DFT results

Formula  Symmetry  Case  Method  Remark  e-ph resistivity at 300 K (I ∥ ab) [uOhm cm]  e-ph resistivity at 300 K (I ∥ c) [uOhm cm]  Electron-phonon coupling parameter  300 K electron mean free path [nm]  experiment
PdAuSn2  P-3m1  -  r2SCAN  -  10.96  16.72  0.480  9.647  -
Nb2PtAu  P4/mmm  keeping the Nb2PtNi lattice  r2SCAN  -  8.619  10.93  0.351  10.00  -
YScCTe  P-3m1  on the lattice of YScCSe  r2SCAN  -  27.45  141.6  0.165  14.91  -
Ti3Mo3PtAl  R3  -  r2SCAN  -  142.1  117.8  0.635  1.795  -
Ti3C2Si MAX phase  -  -  PBEsol  -  14.12  19.43  0.282  10.98  resistivity 22.2 μΩ cm (312 MAX phase, ceramic, 298 K), resistivity 22.2 μΩ cm (ceramic)
NbAl5  R-3c  -  r2SCAN  -  15.00  11.82  0.179  18.10  -
ordered W0.625Mo0.375  P-4m2  -  r2SCAN  -  14.61  15.32  0.278  10.41  -
Ca2LaCu  P4mm  -  r2SCAN  -  127.8  113.4  0.860  1.672  -
Zr3IrZnNiAl3  P-6  -  r2SCAN  -  115.1  22.50  0.267  6.754  -
Hf2Zr3Cu  P4/mmm  -  r2SCAN  -  51.35  84.75  0.790  2.421  -
MgRh2CuB  P4/mmm  on the lattice of MgRh2PtB  r2SCAN  -  50.28  44.64  0.238  12.91  -
NbW5  P-3m1  -  r2SCAN  -  4.217  4.394  0.202  24.07  -
Zn3GaO4  I-42m  -  r2SCAN  -  18.26  19.12  0.300  14.91  -
BaRh6Si4  P-6m2  -  r2SCAN  -  29.57  26.82  0.236  8.635  -
ScHfZnCd  P4mm  keeping the ScHfZnIn lattice  r2SCAN  -  30.85  30.47  0.351  5.905  -
Sc3RuAl3Sn2  P-62m  -  r2SCAN  doubtful  76.20  70.59  0.215  7.478  -